compound	symmetry	theory	remark	energy of mixing from Bi2Si2O7 and Sb2Si2O7 in the C2/m structure [meV/atom]
BiSbSi$_2$O$_7$	#5	HSE	doubtful: the cell and its end members may not have kept one structure	-5.353